Relaxed structures from a DFT study of an As dangling bond (backed by two Ga and one In) near the interface of Al2O3 on In0.5Ga0.5As(110)

They can include metastable forms and reference structures, such as a clean host or a free molecule. Learned potentials proposed many of the starting structures, and made any amorphous part.

A reaction's end (Al60As54Ga30H4In24O90), relaxed in r2SCAN:
262
Lattice="11.849 0 0 0 12.4576 0 0.4713 -0.3127 30.4117" pbc="T T T"
As 1.748 4.149 0.088
As 1.67 8.285 0.165
As 7.338 8.417 0.193
As 1.696 0.014 0.291
As 7.495 4.561 0.428
As 7.491 12.262 0.368
Ga 3.133 6.254 0.483
H 8.487 3.434 0.677
Ga 8.864 6.645 0.662
Ga 8.85 10.221 0.743
Ga 9.347 1.121 0.832
Ga 2.856 2.121 0.843
Ga 2.811 10.335 0.802
In 0.273 4.205 2.255
In 0.265 8.28 2.388
As 10.432 6.238 2.513
In 6.056 8.286 2.479
In 0.29 12.364 2.52
As 4.532 2.088 2.617
As 10.559 2.057 2.644
In 6.003 4.253 2.605
As 4.391 6.27 2.62
As 10.453 10.322 2.601
As 4.468 10.369 2.608
In 6.078 12.428 2.566
As 1.699 4.144 4.525
As 7.679 -0.042 4.636
As 7.699 4.134 4.602
Ga 9.064 6.22 4.621
As 1.721 8.292 4.593
As 7.669 8.276 4.572
Ga 9.058 10.338 4.647
As 1.779 -0.024 4.662
Ga 9.03 2.031 4.653
Ga 3.108 2.087 4.663
Ga 3.082 6.223 4.669
Ga 3.116 10.345 4.675
In 0.144 4.126 6.646
In 0.138 -0.019 6.705
In 6.068 -0.014 6.719
As 4.47 2.067 6.734
As 10.39 2.054 6.718
In 6.092 4.131 6.701
As 4.468 6.192 6.711
As 10.398 6.201 6.705
In 0.134 8.286 6.673
In 6.088 8.257 6.676
As 4.497 10.343 6.709
As 10.392 10.361 6.716
As 1.739 -0.028 8.779
As 7.657 -0.019 8.805
Ga 9.03 2.05 8.802
Ga 3.091 2.059 8.809
As 1.718 4.125 8.757
As 7.668 4.123 8.8
Ga 3.093 6.197 8.765
Ga 9.04 6.196 8.795
As 1.73 8.276 8.752
As 7.676 8.268 8.767
Ga 3.104 10.348 8.753
Ga 9.02 10.361 8.772
As 4.468 6.183 10.811
In 6.068 8.251 10.841
In 11.989 8.28 10.847
As 4.495 10.342 10.783
As 10.372 10.353 10.832
In 6.052 -0.012 10.89
In 11.989 -0.03 10.862
As 4.447 2.048 10.895
As 10.379 2.045 10.884
In 6.065 4.111 10.886
In 11.996 4.106 10.871
As 10.398 6.188 10.88
Ga 3.17 10.337 12.848
Ga 8.925 10.368 12.843
As 1.767 -0.073 12.924
As 1.771 4.105 12.943
Ga 3.118 6.186 12.866
As 7.627 8.243 12.946
As 1.767 8.273 12.901
As 7.599 0.003 13
Ga 3.122 2.019 13.008
Ga 8.994 2.046 12.96
As 7.62 4.125 13.004
Ga 9.012 6.186 12.952
In 11.858 -0.104 14.865
In 11.956 8.341 14.94
As 10.267 10.3 14.857
As 4.585 10.402 14.861
As 10.459 2.058 14.97
In 12.049 4.109 15.035
As 4.384 6.172 14.977
As 10.442 6.185 14.997
In 6.009 8.223 15.031
As 4.458 2.006 15.149
In 6.01 4.094 15.115
In 6.241 0.004 15.298
Ga 2.619 6.463 16.691
Ga 3.042 10.333 16.733
As 1.612 -0.084 16.918
Ga 8.917 10.273 16.923
Ga 2.803 2.034 17.015
As 7.919 3.849 16.981
Ga 9.021 6.036 17.007
As 1.402 8.505 17.145
As 7.567 8.07 17.169
Ga 9.582 1.793 17.292
As 1.502 4.264 17.322
As 7.812 -0.007 17.439
H 4.012 10.464 17.977
H 7.152 3.994 18.28
O 3.584 6.628 18.335
O 10.32 9.973 18.286
O 10.81 2.802 18.456
O 3.396 1.434 18.895
O 9.972 5.53 18.866
O 10.453 0.466 19.055
O 4.971 4.049 19.14
Al 11.337 4.419 19.093
Al 10.971 11.327 19.208
Al 2.096 0.128 19.286
Al 3.778 5.266 19.407
Al 3.853 7.83 19.592
Al 7.026 8.425 19.622
O 5.149 9.015 19.596
Al 9.728 9.078 19.719
O 8.037 9.852 19.682
O 0.783 11.163 19.72
O 8.746 7.638 19.883
Al 11.159 1.8 19.971
Al 4.014 2.661 19.994
O 6.262 11.549 20.075
O 2.768 4.061 20.242
O 1.099 1.345 20.273
Al 8.994 6.005 20.263
O 3.188 11.262 20.257
O 5.932 2.278 20.412
Al 6.233 3.995 20.397
O 0.702 5.68 20.423
O 2.286 8.345 20.359
Al 4.846 10.604 20.35
O 7.34 5.364 20.547
O 4.51 6.479 20.535
Al 1.87 10.09 20.533
O 10.947 3.583 20.744
O 11.271 8.514 20.663
Al 6.319 0.659 20.767
O 10.057 10.719 20.765
Al 8.09 11.176 20.764
Al 0.775 7.373 20.909
O 8.047 0.501 21.126
O 6.681 7.924 21.398
Al 1.648 4.585 21.505
Al 5.927 6.296 21.617
O 10.664 1.172 21.711
O 3.541 2.11 21.675
Al 1.847 1.756 21.806
O 5.43 4.474 21.921
O 9.822 5.902 21.884
Al 11.156 9.92 21.976
O 5.268 0.398 22.103
O 1.162 9.939 22.146
O 4.972 10.182 22.128
Al 9.007 1.381 22.259
Al 10.22 4.171 22.253
O 7.743 10.454 22.395
O 1.133 3.171 22.542
O 8.751 3.12 22.618
Al 6.435 9.228 22.556
O 2.609 5.419 22.723
O 0.555 7.058 22.724
O 1.394 0.466 22.96
Al 4.815 1.956 23
Al 10.615 7.117 23.022
Al 11.451 0.39 23.084
O 5.187 6.568 23.187
O 10.395 8.845 23.18
Al 4.306 5.004 23.342
O 11.01 11.208 23.305
Al 4.765 11.603 23.278
O 8.923 0.416 23.747
O 11.128 4.354 23.744
Al 1.946 9.633 23.701
O 2.879 8.154 23.833
O 6.462 1.975 23.9
Al 1.946 6.592 23.929
Al 7.96 11.348 23.936
O 4.07 0.719 24.149
Al 7.625 3.299 24.12
O 4.258 3.393 24.051
O 3.169 10.881 24.117
O 6.111 8.724 24.194
O 6.278 11.707 24.231
Al 0.453 2.953 24.333
O 11.167 1.515 24.408
Al 4.511 7.621 24.418
Al 2.336 0.516 24.478
O 6.94 4.754 24.636
O 10.116 6.678 24.647
Al 10.701 9.998 24.602
O 3.579 5.996 24.918
O 0.677 9.631 24.899
O 2.043 2.19 24.971
O 8.85 10.239 24.957
Al 6.096 0.722 25.275
Al 9.483 1.249 25.294
Al 11.22 5.297 25.292
O 8.833 2.913 25.375
O 0.894 6.361 25.408
Al 3.67 2.75 25.577
O 12.074 3.803 25.895
Al 6.534 8.488 25.911
O 2.019 -0.248 26.025
O 7.753 0.517 26.037
Al 3.276 10.963 25.96
O 7.506 6.991 26.08
O 4.813 8.113 26.148
Al 9.258 6.997 26.178
O 5.022 1.784 26.319
Al 6.839 5.292 26.272
O 4.881 11.33 26.288
O 10.765 10.269 26.379
Al 3.767 5.567 26.647
O 2.971 3.948 26.744
O 10.178 5.608 26.792
O 2.499 9.633 26.809
Al 0.65 9.881 26.757
Al 8.956 10.069 26.778
O 10.096 1.446 26.942
O 7.12 9.792 26.936
O 5.36 5.356 27.073
Al 8.987 3.034 27.196
Al 1.172 6.782 27.158
Al 1.308 3.638 27.296
O 9.428 8.343 27.293
O 7.724 4.296 27.469
O 2.891 6.912 27.453
Al 3.726 8.521 27.537
O 12.128 8.233 27.591
Al 5.716 10.695 27.688
Al 1.733 0.291 27.793
Al 7.894 0.329 27.845
O 0.917 1.946 27.859
O 0.53 11.387 27.935
O 9.098 11.463 27.91
O 0.72 5.247 27.977
Al 4.93 1.201 28.058
O 6.205 -0.127 28.222
O 3.363 0.553 28.196
Al 11.07 1.842 28.334
O 8.026 2.01 28.344
O 10.381 3.493 28.427
Al 10.838 5.194 28.391
O 4.72 9.538 28.513
Al 10.641 8.245 28.631
Al 10.744 11.395 28.69
Al 6.889 3.337 28.816
O 5.383 2.561 29.014
O 10.489 6.606 29.371
O 10.787 0.568 29.52
O 10.568 9.799 29.484
H 4.72 5.948 29.789

A reaction's end (Al60As54Ga30H4In24O90), relaxed in HSE06:
262
Lattice="11.849 0 0 0 12.4576 0 0.4713 -0.3127 30.4117" pbc="T T T"
As 1.665 4.152 0.143
As 1.623 8.192 0.182
As 7.378 8.3 0.205
As 1.681 12.436 0.298
As 7.832 4.107 0.439
As 7.576 12.293 0.37
Ga 3.132 6.192 0.501
Ga 8.885 6.458 0.664
Ga 8.976 1.77 0.754
Ga 8.852 10.183 0.757
Ga 2.732 10.254 0.791
Ga 2.777 2.129 0.855
In 5.65 12.388 2.03
In 0.234 4.139 2.341
In 0.267 8.233 2.422
In 6.172 4.176 2.486
In 6.11 8.205 2.473
In 0.219 12.365 2.484
As 10.526 2.019 2.626
As 4.49 2.139 2.619
As 4.483 6.165 2.6
As 10.453 6.203 2.556
As 4.415 10.222 2.595
As 10.471 10.282 2.609
H 7.232 12.415 3.491
As 1.73 4.115 4.557
As 7.707 4.106 4.626
Ga 9.082 6.186 4.64
As 1.767 8.228 4.595
As 7.684 8.247 4.598
As 1.755 12.403 4.626
Ga 3.093 2.039 4.696
Ga 9.165 2.105 4.695
Ga 3.158 6.159 4.658
Ga 9.159 10.238 4.686
Ga 3.092 10.325 4.694
As 7.899 12.404 4.86
In 0.181 -0.048 6.714
As 4.484 2.054 6.747
In 0.2 4.123 6.685
In 6.116 4.109 6.716
As 4.503 6.166 6.729
As 10.425 6.173 6.723
In 0.197 8.224 6.687
In 6.111 8.231 6.696
As 4.506 10.305 6.71
In 6.034 -0.041 6.755
As 10.467 2.046 6.777
As 10.468 10.307 6.756
As 1.762 -0.05 8.794
As 7.68 -0.043 8.799
Ga 3.113 2.038 8.833
Ga 9.056 2.033 8.824
As 1.752 4.112 8.795
As 7.687 4.1 8.812
Ga 3.132 6.177 8.79
Ga 9.065 6.174 8.809
As 1.762 8.248 8.776
As 7.694 8.246 8.783
Ga 3.126 10.327 8.771
Ga 9.049 10.33 8.786
As 4.505 6.168 10.832
As 4.524 10.328 10.795
As 10.397 10.338 10.847
In 6.079 -0.028 10.892
In 12.01 -0.046 10.874
As 4.476 2.03 10.909
As 10.405 2.028 10.903
In 6.088 4.092 10.895
In 12.013 4.092 10.891
As 10.42 6.173 10.893
In 6.092 8.239 10.859
In 12.007 8.263 10.856
As 1.777 -0.082 12.937
Ga 3.135 6.178 12.877
As 1.78 8.265 12.904
Ga 3.185 10.33 12.859
Ga 8.943 10.36 12.854
As 7.612 -0.007 13.004
Ga 3.137 2.008 13.02
Ga 9.01 2.034 12.974
As 1.784 4.096 12.957
As 7.636 4.113 13.006
Ga 9.027 6.176 12.962
As 7.643 8.234 12.96
In 11.87 -0.108 14.88
In 11.964 8.333 14.934
As 10.286 10.298 14.866
As 4.606 10.397 14.866
As 10.476 2.054 14.979
In 12.055 4.111 15.041
As 4.402 6.169 14.985
As 10.451 6.182 15.005
In 6.023 8.22 15.04
In 6.022 4.093 15.106
As 4.473 2.009 15.155
In 6.247 0.005 15.295
Ga 2.624 6.463 16.693
Ga 3.051 10.319 16.731
As 1.643 -0.083 16.91
Ga 8.921 10.278 16.926
Ga 2.811 2.046 17.022
As 7.913 3.858 16.97
Ga 9.015 6.047 17.014
As 1.4 8.504 17.134
As 7.569 8.086 17.179
Ga 9.576 1.794 17.289
As 1.496 4.268 17.326
As 7.81 -0.003 17.43
H 4.008 10.432 17.989
H 7.121 4.001 18.253
O 3.582 6.642 18.337
O 10.311 9.985 18.294
O 10.786 2.817 18.454
O 3.385 1.456 18.897
O 9.953 5.544 18.864
O 10.461 0.479 19.03
O 4.963 4.065 19.145
Al 11.314 4.429 19.091
Al 10.958 11.338 19.215
Al 2.085 0.141 19.284
Al 3.777 5.287 19.413
Al 3.842 7.85 19.587
Al 7.013 8.444 19.633
O 5.139 9.033 19.606
Al 9.712 9.1 19.727
O 8.022 9.871 19.695
O 0.773 11.18 19.716
O 8.733 7.658 19.883
Al 11.15 1.814 19.958
Al 4 2.684 19.995
O 6.243 11.569 20.081
O 2.759 4.087 20.238
O 3.175 11.271 20.248
O 1.088 1.359 20.265
Al 8.976 6.025 20.261
O 2.271 8.361 20.346
O 5.916 2.299 20.419
Al 6.215 4.016 20.407
O 0.694 5.704 20.419
Al 4.832 10.619 20.362
O 7.324 5.382 20.545
O 4.501 6.502 20.532
Al 1.857 10.102 20.522
O 10.934 3.6 20.734
O 11.259 8.534 20.659
Al 6.299 0.678 20.773
O 10.045 10.734 20.765
Al 8.064 11.194 20.776
Al 0.762 7.394 20.906
O 8.028 0.521 21.118
O 6.669 7.946 21.406
Al 1.636 4.611 21.497
Al 5.911 6.318 21.618
O 10.644 1.188 21.686
O 3.522 2.131 21.667
Al 1.829 1.778 21.798
O 5.416 4.501 21.922
O 9.809 5.922 21.875
Al 11.149 9.934 21.971
O 5.241 0.416 22.1
O 1.153 9.948 22.134
O 4.956 10.205 22.137
Al 8.993 1.403 22.242
Al 10.208 4.192 22.24
O 7.719 10.483 22.406
O 1.119 3.196 22.524
O 8.737 3.142 22.603
Al 6.42 9.251 22.564
O 2.592 5.44 22.719
O 0.544 7.079 22.716
O 1.373 0.491 22.948
Al 4.789 1.973 22.992
Al 10.606 7.135 23.015
Al 11.431 0.409 23.061
O 5.168 6.584 23.184
O 10.389 8.863 23.172
Al 4.285 5.025 23.34
O 11.007 11.225 23.292
Al 4.742 11.627 23.284
O 8.916 0.433 23.721
O 11.118 4.383 23.723
Al 1.926 9.651 23.695
O 2.866 8.178 23.831
O 6.445 2.002 23.877
Al 1.936 6.615 23.925
O 4.241 3.41 24.039
Al 7.939 11.378 23.955
O 4.043 0.743 24.139
Al 7.608 3.326 24.105
O 3.132 10.915 24.108
O 6.098 8.729 24.194
O 6.253 11.737 24.231
Al 0.44 2.974 24.305
O 11.147 1.548 24.366
Al 4.496 7.637 24.414
Al 2.313 0.524 24.469
O 10.101 6.701 24.636
Al 10.691 10.015 24.589
O 6.926 4.764 24.655
O 3.558 6.014 24.907
O 0.668 9.658 24.897
O 8.838 10.259 24.95
O 2.024 2.202 24.956
Al 6.102 0.767 25.248
Al 9.475 1.272 25.258
Al 11.213 5.324 25.271
O 8.808 2.924 25.352
O 0.879 6.39 25.399
Al 3.654 2.753 25.558
O 12.07 3.83 25.856
Al 6.522 8.485 25.909
O 1.993 -0.231 26.022
O 7.752 0.504 25.989
Al 3.232 10.969 25.955
O 7.501 6.995 26.083
O 4.798 8.122 26.137
Al 9.25 7.014 26.173
O 5.007 1.784 26.302
Al 6.83 5.292 26.295
O 4.841 11.277 26.277
O 10.749 10.256 26.357
Al 3.749 5.583 26.635
O 2.962 3.955 26.725
O 10.178 5.63 26.768
O 2.464 9.648 26.82
Al 0.615 9.901 26.768
Al 8.957 10.07 26.773
O 10.097 1.457 26.887
O 7.112 9.789 26.929
O 5.339 5.391 27.06
Al 8.97 3.035 27.166
Al 1.153 6.799 27.153
Al 1.292 3.647 27.252
O 9.416 8.348 27.303
O 2.872 6.929 27.44
O 7.709 4.292 27.495
Al 3.709 8.535 27.516
O 12.11 8.246 27.605
Al 5.694 10.679 27.668
Al 1.711 0.31 27.785
Al 7.879 0.303 27.796
O 0.907 1.968 27.839
O 0.48 11.426 27.945
O 9.091 11.461 27.901
Al 4.921 1.201 28.043
O 0.718 5.248 27.953
O 6.189 -0.139 28.182
O 3.344 0.571 28.194
Al 11.051 1.849 28.29
O 8.017 1.975 28.269
O 10.374 3.503 28.353
Al 10.833 5.196 28.358
O 4.706 9.525 28.511
Al 10.622 8.25 28.648
Al 10.706 11.462 28.762
Al 6.934 3.29 28.862
O 5.409 2.537 29.015
O 10.487 6.588 29.363
O 10.695 0.66 29.513
O 10.547 9.817 29.499
H 4.684 5.888 29.771
